We ran r²SCAN+rVV10 on C2H8Br2CdN4S2 (Pnma) and found that its calculated E_g (direct) is 3.62 eV.

When Ho5Ir3 (P6_3/mcm) is calculated with r²SCAN, the real relative permittivity (n² − k²) at 633 nm is -3.9 and the ε_2 at 633 nm is 23.